Within PBE0-D3(BJ), gaseous BBr3(CO) is found to have an electric dipole moment of 2.21 D, a HOMO level of -8.03 eV, a calculated HOMO/LUMO gap, ΔE$_H$-L of 5.25 eV, a vibrational zero-point energy of 37.9 kJ mol⁻¹, a S° at T = 298 K of 376 J/(mol K) and a harmonic frequency of the strongest IR band of 2273 cm-1.
The N-F pair (N$_{\mathrm{O}}$–F$_{\mathrm{i}}$) in alpha-quartz SiO$_2$ (charge +1, spin 1/2, about C1 symmetry, nucleus: Si with 3 O at 1.58 Å and 1 N at 1.84 Å, 1.84 Å from the atom with the most spin) was studied in hybrid DFT (HSE06) (remark: the isotropic part lacks core polarization), where its weakest principal silicon-29 hyperfine coupling equals 24.5 MHz, its intermediate-magnitude principal value of the ²⁹Si hyperfine tensor equals 24.8 MHz and its ²⁹Si principal hyperfine coupling constant of largest magnitude equals 25.5 MHz.
A C atom (bonded to 3 H and O) of intact adsorbed SiMe3(OMe) on O-covered Mo(110) (0.50 ML, threefold sites, 2×1) (adsorption density 0.89 nm⁻²) was studied in r²SCAN ΔSCF on r²SCAN+rVV10 geometries (remark: its lab check passed, but had no case like this; at best metastable, as a reacted form is lower), where its C 1s binding energy (referenced to the Fermi level, calibrated to one measured line) equals 286.18 eV.
Within TASK on r²SCAN geometries, the (111) coherent twin boundary with a cation twin plane in cubic PbTe (Fm$\bar{3}$m) (repeat distance 30 Å) (remark: not checked against measurements) is found to have a calculated band gap of the perfect crystal of 1.759 eV.
An In atom (neighbours O at 2.11, 2.14, 2.16 and 2.21 Å; nearest metal In at 2.90 Å; 2.14 Å from the defect) with the most spin in its sphere at an O vacancy holding one H (charge 0; as H on metal; the missing O was bonded to 2 In and 1 Ga; nearest metals In at 2.0 Å, In at 2.1 Å, In at 3.4 Å, In at 3.5 Å and In at 3.7 Å) in amorphous indium-gallium oxide (3:1 In:Ga) was studied in LAK on r²SCAN geometries (remark: a learned potential made the glass; this form is never the stable one in HSE06), where its site-projected s spin magnetisation (PAW sphere) equals 0.089 electrons, its p spin population ρ$_p$ inside the atom's PAW sphere equals 0.071 electrons and its spin-up minus spin-down d occupation in the atom's PAW sphere equals 0.006 electrons.
Within rev-vdW-DF2//r²SCAN+rVV10, PH$_3$ on fluorinated wurtzite ZnO(10$\bar{1}$0) with 11.9 F/nm² (molecular adsorbate, areal density 0.75 nm⁻²) (remark: not checked against measurements; the surface is metastable, as it has a lower form; a bond of the surface opens) is found to have an adsorption energy, defined as E(adsorbate/surface) − E(surface) − E(free adsorbate) of -0.79 eV.
the F_O defect in amorphous InGaZnO$_4$ with a low mass density of 5.24 g cm⁻³ (O site with Zn–O = 2.00 Å and In–O = 2.04, 2.05 Å before defect formation) was studied in HSE06 (relaxed in HSE06) (remark: a learned potential made the glass; not checked against measurements; one site in one model), where its E$_{CBM}$ - E(1−/1+) equals -0.45 eV.
a polar o-phase (Pca21) ZrO$_2$ (101) film with 7 layers of metal ions and vacuum on both sides (uncapped clean surfaces, c-axis polar) was studied in r²SCAN+rVV10 (remark: not checked against measurements; it may have no barrier to the lower form; only metastable), where its cation interlayer distance d_1,2, counted from the positive polar face equals 1.415 Å, its cation interlayer distance d_2,3, counted from the positive polar face equals 2.004 Å, its cation interlayer distance d_3,4, counted from the positive polar face equals 1.780 Å, its cation interlayer distance d_4,5, counted from the positive polar face equals 1.821 Å, its cation interlayer distance d_5,6, counted from the positive polar face equals 1.953 Å and its cation interlayer distance d_6,7, counted from the positive polar face equals 1.623 Å.
Within DD-r²SCAN, the vacancy-H pair (Va$_{\mathrm{Hf}}$–H$_{\mathrm{i}}$) in o-HfO$_2$ (Pca2$_1$) (minimum-energy configuration at every charge state) (remark: not checked against measurements) is found to have an E(3−/1−) - E$_{VBM}$ of 2.02 eV, a dε(-1/-3)/dP, referenced to the VBM of 8 meV/GPa and a shift per unit pressure of the (-1/-3) trap depth measured from the conduction band edge, E$_C$ − E$_T$ of 3 meV/GPa.
the gas-phase reaction Co(iPr-amd)2 + NH3 → Co(NH2)(iPr-amd) + HiPr-amd (iPr-amd: N,N'-diisopropylacetamidinato) was studied in transition-state theory on r²SCAN-D4//PBE0-D3(BJ) (remark: not checked against measurements; the saddle lies below the separated products; the reactants first form a complex; the barrier from the reactants' complex may be much higher), where its log10 of the rate per molecule in s⁻¹ at a co-reactant partial pressure of 100 Pa and 200 °C equals -0.2, its log10 of the rate per molecule in s⁻¹ at a co-reactant partial pressure of 100 Pa and 300 °C equals 1.6 and its log10 of the rate per molecule in s⁻¹ at a co-reactant partial pressure of 100 Pa and 400 °C equals 2.9.
gaseous Al(AsH3) (name: (arsine)aluminium) was studied in ωB97M-V//ωB97X-D3(BJ), where its Al 3p contribution to the orbital occupied by the extra electron at the optimized anion geometry equals 80 %, its H 1s contribution to the orbital occupied by the extra electron at the optimized anion geometry equals 10 %, its As 4p contribution to the orbital occupied by the extra electron at the optimized anion geometry equals 6 % and its rms radius of the added electron's orbital at the anion equilibrium geometry equals 2.6 Å.
Within rev-vdW-DF2, the reaction Ru(EtCp)2* → Ru(cyclo[C(CH2CH3)CCHCHCH])(EtCp)* + H* on Ru(10-15) (remark: this method puts whole depositions too far uphill) is found to have a reaction energy at infinite separation of the adsorbed species of -2.31 eV.